Simulation summary

crystal & space group & case & functional & result \\
\hline
Mn$_5$HgS$_2$Te$_4$ & P3m1 & lattice parameters set to Cd$_5$HgS$_2$Te$_4$ values & HSE06 & avg. NN distance r$_{NN}$ 2.685 Å; average of the 4 shortest interatomic distances from the Mn site 2.733 Å \\
B$_6$P$_2$AsSb$_3$ & P3m1 & -2.4% (10$\bar{1}$0) biaxial strain, out-of-plane dimension fixed & r2SCAN & avg. NN distance r$_{NN}$ 2.045 Å; minimum first-shell coordination distance d$_{min}$ of B 1.920 Å; longest B–X distance (X = first-shell neighbor) 2.244 Å \\
In$_3$SbP$_2$As$_2$ & Amm2 & lattice parameters set to In$_3$GaP$_2$As$_2$ values & r2SCAN & avg. NN distance r$_{NN}$ 2.525 Å; average of the 4 shortest interatomic distances from the Sb site 2.621 Å \\
ordered Ga$_{0.4}$Al$_{0.2}$In$_{0.4}$As & R3m & lattice parameters set to Ga$_2$AlIn$_2$Sb$_5$ values & r2SCAN & avg. NN distance r$_{NN}$ 2.686 Å; average of the 4 shortest interatomic distances from the As site 2.735 Å \\
K$_3$Ga$_3$S$_3$Te$_2$Se & P31m & lattice parameters set to Tl$_3$Ga$_3$S$_3$Te$_2$Se values & r2SCAN+D3(BJ) & avg. NN distance r$_{NN}$ 2.742 Å; average of the 4 shortest interatomic distances from the K site 3.362 Å \\
Mg$_3$ZrIr$_4$ & P4/mmm & lattice parameters set to Mg$_3$TaIr$_4$ values & r2SCAN & avg. NN distance r$_{NN}$ 2.679 Å; average of the 8 shortest interatomic distances from the Zr site 2.713 Å \\
Ag$_2$ZnSiO$_4$ & Pc & +3% (001) biaxial strain, out-of-plane dimension fixed & HSE06 & avg. NN distance r$_{NN}$ 1.879 Å; minimum first-shell coordination distance d$_{min}$ of O 1.646 Å; longest O–X distance (X = first-shell neighbor) 1.655 Å \\
Cs$_2$LiAuF$_6$ & I4/mmm & [110], [001] shear strain component = +4.5% & r2SCAN & avg. NN distance r$_{NN}$ 2.126 Å; minimum first-shell coordination distance d$_{min}$ of Au 1.940 Å; longest Au–X distance (X = first-shell neighbor) 1.940 Å \\
Ta4W2Ti3 & P-3m1 & on the lattice of Ta4W2Mo3 & r2SCAN & avg. NN distance r$_{NN}$ 2.743 Å; mean first-shell distance at the Ti site 2.930 Å \\
Ta$_3$Ir & Pm$\bar{3}$n & lattice parameters set to Mo$_3$Ir values & r2SCAN & avg. NN distance r$_{NN}$ 2.560 Å; average of the 14 shortest interatomic distances from the Ta site 2.890 Å \\
GaAl3N2P2 & P3m1 & +4.5% biaxial strain in the (0001) plane, other dimensions held & r2SCAN & avg. NN distance r$_{NN}$ 2.101 Å; minimum first-shell coordination distance d$_{min}$ of Ga 1.939 Å; longest Ga–X distance (X = first-shell neighbor) 2.177 Å \\
Au2CdSiSeTe3 & Cm & on the lattice of Ag2CdSiSeTe3 & r2SCAN & avg. NN distance r$_{NN}$ 2.560 Å; average of the 4 shortest interatomic distances from the Au site 2.731 Å \\